Computed values

CdHgSeTe (P3m1, #156) / SevenNet-0 (machine-learned potential) / B_0 37 GPa
Pb2TiMnO6 (Fm-3m, #225) / SevenNet-l3i5 (machine-learned potential) (remark: not the ground state) / B_0 149 GPa
Mg2Cd4S3Se3 (P3m1) / PET-MAD-S 1.6 (machine-learned potential) / B_0 54 GPa
B3 aluminium antimonide / DFT-PBEsol / B_0 54 GPa [experiment: bulk modulus 58.2 GPa (zincblende)]
K2La2Sb2O (Imm2, #44) / MACE-MPA-0 (machine-learned potential) / B_0 35 GPa
SnWS2Se2 (P3m1, #156) / optB88-vdW / B_0 40 GPa
LuIn3 (Pm-3m, #221) / DFT-PBEsol / B_0 64 GPa
YCd4SbO4 (P4/mmm, #123), using the YCd4AsO4 cell parameters / DFT-r2SCAN / B_0 116 GPa
Ta2MoCo9 (R3m, #160) / EAM (force field) / B_0 195 GPa
Ti3AlO6 (R3, #146) / SevenNet-l3i5 (machine-learned potential) / B_0 201 GPa
HfCu (Pm-3m, #221) / PET-OMAD-S (machine-learned potential) / B_0 126 GPa
BaPbGe2O6 (P4/mmm) / MACE-MPA-0 (machine-learned potential) / B_0 157 GPa